Simulation summary

optB88-vdW//r²SCAN+rVV10 predicts that the reaction MoH2(C5H5)* + H2 → MoH3* + CpH on AlN(0001), with NH2 on three in four of the top Al atoms and NH3 on the rest, carrying the product of N-H* + MoCp2H2 → N-MoH2(C5H5)* + CpH (1.00 nm² supercell) (remark: not checked against measurements; the polar slab has an unscreened field; the precursor's own reaction is doubtful) has a reaction energy with the products still adsorbed, referenced to the separated reactants of -0.06 eV, a reaction energy between isolated reactants and isolated products of 2.46 eV and a desorption energy E$_{des}$ of the gas-phase product of 2.52 eV. transition-state theory on r²SCAN+rVV10 gives bis(ethylcyclopentadienyl)ruthenium adsorbed on a full inhibitor layer of pyridine (bound by pyridine → pyridine*; 1.9 per nm²), less one molecule per cell, on disordered RuO2 layer on Ru(0001), with 3.8 OH per nm² (a model of ruthenium's native oxide) (1.57 nm² cell, gas at 10 Pa) (remark: not checked against measurements; one patch of a glass that a learned potential made; with estimated vibrations) a log10 θ$_{mol}$,eq (fractional, non-reactive) at 250 °C of -1.5. optB88-vdW//r²SCAN+rVV10 predicts that the reaction N-[C6H12BO2]* + HfCl4 → N-HfCl3* + [C6H12BO2]Cl at a full inhibitor layer of pinacolborane (bound by HBpin + H* → BC6H12O2* + H2; 1.7 per nm²) on NH$_{2}$/NH-terminated amorphous Si$_{3}$N$_{4}$ (4.3 NH$_{2}$/nm², 4.3 NH/nm²) (1.16 nm² supercell) (remark: not checked against measurements; an unconfirmed saddle; its edge-sharing tetrahedra may be unusually reactive; one patch of a glass that a learned potential made; the slab has a lower form) has an apparent activation energy relative to the separated reactants of 0.07 eV and an energy barrier with respect to the adsorbed state of 1.69 eV. transition-state theory on rev-vdW-DF2//r²SCAN+rVV10 gives bis(ethylcyclopentadienyl)ruthenium adsorbed on a full inhibitor layer of (dimethylamino)trimethylsilane (bound by SiMe3(NMe2) → SiC5H14N* + ½ H2; 1.9 per nm²) on bare Cu(110) (1.08 nm² cell, gas at 10 Pa) (remark: not checked against measurements; with estimated vibrations) a log10 θ$_{mol}$,eq (fractional, non-reactive) at 250 °C of -8.5. transition-state theory on r²SCAN+rVV10 gives the reaction Mo(CO)3(cht·H)* + H2 → MoH(CO)3* + cht·H2 on amorphous WO3 with 4.1 OH per nm² (a model of tungsten's native oxide), carrying the product of O-H* + Mo(cht)(CO)3 → O-Mo(CO)3(cht·H)* (A = 1.46 nm², P = 10 Pa) (remark: not checked against measurements; a higher saddle may lie on the way; one patch of a glass that a learned potential made; other bonds change too; the precursor's own reaction is doubtful) a log₁₀ of the net reaction rate per surface site (s⁻¹) at 150 °C, side reactions ignored of -11.1, a log₁₀ of the net reaction rate per surface site (s⁻¹) at 250 °C, side reactions ignored of -8.5, a log₁₀ of the net reaction rate per surface site (s⁻¹) at 350 °C, side reactions ignored of -6.7 and a log₁₀ of the net reaction rate per surface site (s⁻¹) at 450 °C, side reactions ignored of -5.4. transition-state theory on optB88-vdW//r²SCAN+rVV10 predicts that the reaction Hf(NMe2)4 → C8H23HfN4* + H* (by C-H scission; Hf(NMe2)4 = tetrakis(dimethylamido)hafnium) at a full inhibitor layer of aniline (bound by aniline → C6H6N* + ½ H2; 3.3 per nm²), less one molecule per cell, on bare Ru(10-10) (0.92 nm² cell, gas at 10 Pa) (remark: not checked against measurements; crowded by its periodic images; its electronic state is in doubt; r2SCAN+rVV10's magnetism here may be an artefact; with estimated vibrations) has an Arrhenius activation energy at 250 °C, relative to the adsorbed state of 0.74 eV and a lg(k/s⁻¹) for the reaction starting from the adsorbed state, 250 °C of 1.2. transition-state theory on optB88-vdW//r²SCAN+rVV10 predicts that the reaction Mo(CO)2(NO)* + H2 → MoH(CO)2(NO)* + H* (with that H on an atom that held the fragment) on amorphous SiO2 with 4.1 OH per nm², carrying the product of O-H* + Mo(MeCp)(CO)2(NO) → O-Mo(CO)2(NO)* + MeCpH (A = 1.45 nm², P = 10 Pa) (remark: not checked against measurements; one patch of a glass that a learned potential made; the product can fall back, so it assumes a further step that takes 1 s; the slab has a lower form; with estimated vibrations) has a log₁₀ of the net reaction rate per surface site (s⁻¹) at 150 °C, side reactions ignored of -19.5, a log₁₀ of the net reaction rate per surface site (s⁻¹) at 250 °C, side reactions ignored of -17.8, a log₁₀ of the net reaction rate per surface site (s⁻¹) at 350 °C, side reactions ignored of -16.7 and a log₁₀ of the net reaction rate per surface site (s⁻¹) at 450 °C, side reactions ignored of -15.9. rev-vdW-DF2//r²SCAN+rVV10 gives tetrakis(dimethylamido)hafnium adsorbed on GaN(0001) with a mixed 3:1 OH:H$_{2}$O termination, one group on every top Ga atom (1.05 nm² supercell) (remark: not checked against measurements; a lower, reacted state exists; the polar slab has an unscreened field; the slab has a lower form) an adsorption energy for molecular (undissociated) adsorption, negative if favorable of -0.78 eV. r²SCAN+rVV10 gives the reaction Mo(PhEt)2 → Mo(PhEt)* + PhEt (Mo(PhEt)2 = bis(ethylbenzene)molybdenum) on 4H-SiC(0001), with one H on each top Si atom (0.98 nm² cell) (remark: this method missed its lab check on barriers; a lower path may exist; a structure isn't fully relaxed; on the hexagonally stacked one of this polytype's two terraces) an apparent activation energy relative to the separated reactants of 1.45 eV. r²SCAN+rVV10 gives the reaction [C2H3O2]* + Mo(CO)6 → [C2H3O2]Mo(CO)5* + CO at a full inhibitor layer of acetic acid (bound by AcOH → C2H3O2* + ½ H2; 5.6 per nm²), less one molecule per cell, on clean TiN (100) facet (1.78 nm² supercell) (remark: not checked against measurements; other bonds change too) a reaction energy with the products still adsorbed, referenced to the separated reactants of 0.20 eV. transition-state theory on ωB97M-V//r²SCAN+rVV10 predicts that the reaction O-H* + Si2H6 → O-SiH3* + SiH4 on amorphous HfO2 with 6.7 OH per nm² (1.19 nm² cell, gas at 10 Pa) (remark: r2SCAN+rVV10 missed its lab check on sticking probabilities; one patch of a glass that a learned potential made; with estimated vibrations) has a log₁₀ of the net reaction rate per surface site (s⁻¹) at 150 °C, side reactions ignored of -5.4, a log₁₀ of the net reaction rate per surface site (s⁻¹) at 250 °C, side reactions ignored of -4.5, a log₁₀ of the net reaction rate per surface site (s⁻¹) at 350 °C, side reactions ignored of -3.8 and a log₁₀ of the net reaction rate per surface site (s⁻¹) at 450 °C, side reactions ignored of -3.3. r²SCAN+rVV10 predicts that (diisopropylamino)silane adsorbed on a full inhibitor layer of butanethiol (bound by BuSH → C4H9S* + ½ H2; 6.1 per nm²) on bare W(110) (1.48 nm² cell) (remark: not checked against measurements) has an adsorption energy for molecular (undissociated) adsorption, negative if favorable of -0.37 eV. transition-state theory on rev-vdW-DF2//r²SCAN+rVV10 gives the reaction [C4H9S]* + HfCl4 → Cl* + [C4H9S]HfCl3 at a full inhibitor layer of butanethiol (bound by BuSH → C4H9S* + H*; 3.6 per nm²), less one molecule per cell, on bare CoSi2(111), ending in a Si-Co-Si trilayer (1.10 nm² cell, gas at 10 Pa) (remark: not checked against measurements; with estimated vibrations) an Arrhenius activation energy at 250 °C, relative to the adsorbed state of 0.48 eV, a lg(k/s⁻¹) for the reaction starting from the adsorbed state, 250 °C of 8.0, a log10 of the back-reaction rate constant in s⁻¹ at 250 °C of 11.9, an Arrhenius activation energy for product desorption into the gas phase at 250 °C of 1.21 eV, a log10 of the desorption rate constant of the gaseous product in s⁻¹ at 250 °C of 7.4 and a log10 of the reaction probability at 250 °C of -8.6. rev-vdW-DF2//r²SCAN+rVV10 gives the reaction Ru(EtCp)2 → Ru(EtCp)* + EtCp* (Ru(EtCp)2 = bis(ethylcyclopentadienyl)ruthenium) on a-Al$_{2}$O$_{3}$ with 7.2 F/nm² (1.11 nm² supercell) (remark: not checked against measurements; one patch of a glass that a learned potential made; the slab has a lower form) a reaction energy with the products still adsorbed, referenced to the separated reactants of 2.03 eV. r²SCAN+rVV10 predicts that the reaction C7H15F3NSi* → CH2* + C6H13F3NSi* at a full inhibitor layer of (dimethylamino)dimethyl(3,3,3-trifluoropropyl)silane (bound by SiMe2(C2H4CF3)(NMe2) → SiC7H15NF3* + ½ H2; 2.0 per nm²) on clean (110) surface of molybdenum (1.54 nm² supercell) (remark: this method missed its lab check on layers' densities and losses; the reference surface relaxed to a lower form) has an energy barrier to reaction of 0.33 eV. transition-state theory on rev-vdW-DF2//r²SCAN+rVV10 gives the reaction C5H4N* + H2 → pyridine + H* at a full inhibitor layer of pyridine (bound by pyridine → C5H4N* + ½ H2; 4.2 per nm²) on clean (111) surface of platinum (A = 1.67 nm², P = 10 Pa) (remark: r2SCAN+rVV10 missed its lab check on layers' densities and losses; the loss may only thin the layer) a log₁₀ of the net reaction rate per surface site (s⁻¹) at 150 °C, side reactions ignored of -2.1, a log₁₀ of the net reaction rate per surface site (s⁻¹) at 250 °C, side reactions ignored of -1.1, a log₁₀ of the net reaction rate per surface site (s⁻¹) at 350 °C, side reactions ignored of -0.3 and a log₁₀ of the net reaction rate per surface site (s⁻¹) at 450 °C, side reactions ignored of 0.2. transition-state theory on HSE06-D3(BJ)//r²SCAN+rVV10 predicts that the reaction SnCl4 → SnCl3* + Cl* (opening one of the surface's Si-Si bonds) on Si(100)-(2×1):Cl with one Cl per dimer atom (A = 1.18 nm², P = 10 Pa) (remark: r2SCAN+rVV10 missed its lab check on sticking probabilities; an approximate top, which may be no true saddle; its electronic state is in doubt; the product can fall back, so it assumes a further step that takes 1 s; with estimated vibrations) has a log₁₀ of the net reaction rate per surface site (s⁻¹) at 150 °C, side reactions ignored of -25.6, a log₁₀ of the net reaction rate per surface site (s⁻¹) at 250 °C, side reactions ignored of -23.1, a log₁₀ of the net reaction rate per surface site (s⁻¹) at 350 °C, side reactions ignored of -21.5 and a log₁₀ of the net reaction rate per surface site (s⁻¹) at 450 °C, side reactions ignored of -20.2. r²SCAN+rVV10 predicts that the reaction O-H* + RuCpEt(CO)2 → O-Ru(C5H5)(CO)2* + C2H6 (RuCpEt(CO)2 = dicarbonyl(cyclopentadienyl)(ethyl)ruthenium) on (0001) surface of wurtzite CoO bearing 5.7 bridging OH groups per square nanometre, representing cobalt native oxide (1.40 nm² supercell) (remark: not checked against measurements) has a reaction energy with the products still adsorbed, referenced to the separated reactants of -0.46 eV, a reaction energy between isolated reactants and isolated products of -0.01 eV and a desorption energy E$_{des}$ of the gas-phase product of 0.45 eV. transition-state theory on r²SCAN+rVV10 gives the reaction Ru(EtCp)* + H2 → RuH(EtCp)* + H* (with that H on an atom that held the fragment) on amorphous Ta2O5 with 4.7 OH per nm², carrying the product of O-H* + Ru(EtCp)(dmpd) → O-Ru(EtCp)* + Hdmpd (1.27 nm² cell, gas at 10 Pa) (remark: not checked against measurements; a bond of the adsorbed molecule is much longer than in the gas; one patch of a glass that a learned potential made; the precursor's own reaction is doubtful; the slab has a lower form) an Arrhenius activation energy at 250 °C, relative to the adsorbed state of 1.16 eV, a lg(A/s⁻¹) for the forward reaction of the adsorbed reactant, T = 250 °C of 13.0, a lg(k/s⁻¹) for the reaction starting from the adsorbed state, 250 °C of 1.8 and a log10 of the forward rate per site in s⁻¹ at 250 °C, ignoring the reverse reaction of -4.5. transition-state theory on optB88-vdW//r²SCAN+rVV10 predicts that the reaction MoCl5 → MoCl4* + Cl* at a full inhibitor layer of bis(dimethylamino)dimethylsilane (bound by SiMe2(NMe2)2 → SiC4H12N* + C2H6N*; 1.3 per nm²) on bare cubic TaN(100), distorted (A = 1.54 nm², P = 10 Pa) (remark: not checked against measurements; its electronic state is in doubt; the ideal slab's distortion is peculiar to this cell; with estimated vibrations) has an Arrhenius activation energy at 400 °C, relative to the adsorbed state of 1.25 eV, a lg(k/s⁻¹) for the reaction starting from the adsorbed state, 400 °C of 3.9, a log10 of the back-reaction rate constant in s⁻¹ at 400 °C of 7.4 and a log10 of the forward rate per site in s⁻¹ at 400 °C, ignoring the reverse reaction of 3.7. transition-state theory on r²SCAN+rVV10 gives the reaction O-H* + Ru(EtCp)(dmpd) → O-Ru(dmpd)* + EtCpH (Ru(EtCp)(dmpd) = (2,4-dimethylpentadienyl)(ethylcyclopentadienyl)ruthenium) on amorphous MoO3 with 4.1 OH per nm² (a model of molybdenum's native oxide) (1.46 nm² cell, gas at 10 Pa) (remark: this method missed its lab check on sticking probabilities; a spin crossing wasn't calculated; an approximate top, which may be no true saddle; an electron probably moves on adsorption; its electronic state is in doubt; one patch of a glass that a learned potential made; the adsorbed molecule is an ion; the path was followed in a higher electronic state; with estimated vibrations) a lg(A/s⁻¹) for the forward reaction of the adsorbed reactant, T = 250 °C of 11.6 and a lg(k/s⁻¹) for the reaction starting from the adsorbed state, 250 °C of -3.3. r²SCAN+rVV10 predicts that the reaction Si3H8 → Si2H5* + SiH3* on bare Si0.5Ge0.5(100), with buckled dimers (p(2×2)) (1.22 nm² cell) (remark: one random arrangement of the alloy) has a Si–Ge separation at the saddle point for the bond that forms of 2.55 angstrom, a Si-Si separation at the saddle point (bond formed in the reaction) of 2.62 angstrom, a Si-Si distance at the transition state, for a bond that the reaction breaks of 2.48 angstrom and a lower bound on the imaginary frequency of the transition state of 143 cm⁻¹. transition-state theory on optB88-vdW//r²SCAN+rVV10 gives the reaction [C4H9S]* + MoO2Cl2 → Cl* + [C4H9S]MoO2Cl at a full inhibitor layer of butanethiol (bound by BuSH + OH* → C4H9S* + H2O; 5.5 per nm²), less one molecule per cell, on hydroxylated wurtzite ZnO(0001) (5.6 bridging OH/nm²) (A = 1.44 nm², P = 10 Pa) (remark: not checked against measurements; from a constrained structure, not a true saddle; in the adsorbed product the ligand only bridges to the surface; other bonds change too; the polar slab has an unscreened field; the separated products may be too high; the top may be a constrained point on the way into the layer; with estimated vibrations) a log₁₀ of the net reaction rate per surface site (s⁻¹) at 250 °C, side reactions ignored of -5.1, a log₁₀ of the net reaction rate per surface site (s⁻¹) at 400 °C, side reactions ignored of -4.3 and a log₁₀ of the net reaction rate per surface site (s⁻¹) at 550 °C, side reactions ignored of -3.7. transition-state theory on r²SCAN+rVV10 (no better than guessing on published processes) predicts that the initial uptake of dimethylbis(methylcyclopentadienyl)hafnium with no inhibitor on bare Cu(111) surface relative to amorphous Al$_{2}$O$_{3}$ with 7.2 OH nm⁻² (precursor partial pressure 10 Pa) (remark: this method missed its lab check on sticking probabilities; first steps on ideal surfaces, not a film's selectivity; one patch of a glass that a learned potential made; the limits are for a further step that takes 1 s or no time; the slab has a lower form; this approach missed its lab check on selectivity; uptake on Cu(111) may be too high) has a lower limit of log10 r$_{uptake}$(Cu(111)) − log10 r$_{uptake}$(Al$_{2}$O$_{3}$) at 150 °C of -4.6, a lower limit of log10 r$_{uptake}$(Cu(111)) − log10 r$_{uptake}$(Al$_{2}$O$_{3}$) at 250 °C of -4.3, a lower limit of log10 r$_{uptake}$(Cu(111)) − log10 r$_{uptake}$(Al$_{2}$O$_{3}$) at 350 °C of -3.5, an upper estimate of log10 of the uptake rate on Cu(111) relative to Al$_{2}$O$_{3}$ at 150 °C of 0.0, an upper estimate of log10 of the uptake rate on Cu(111) relative to Al$_{2}$O$_{3}$ at 250 °C of -1.9 and an upper estimate of log10 of the uptake rate on Cu(111) relative to Al$_{2}$O$_{3}$ at 350 °C of -1.7. transition-state theory on rev-vdW-DF2//r²SCAN+rVV10 predicts that the reaction HfCl4 → HfCl3* + Cl* at a full inhibitor layer of aniline (bound by aniline → C6H6N* + ½ H2; 2.4 per nm²) on clean (110) surface of tantalum (A = 1.23 nm², P = 10 Pa) (remark: not checked against measurements; an unconfirmed saddle; with estimated vibrations) has an Arrhenius activation energy at 250 °C, relative to the adsorbed state of 0.68 eV, a lg(k/s⁻¹) for the reaction starting from the adsorbed state, 250 °C of 6.6, a log10 of the back-reaction rate constant in s⁻¹ at 250 °C of 7.6 and a log10 of the forward rate per site in s⁻¹ at 250 °C, ignoring the reverse reaction of -0.4.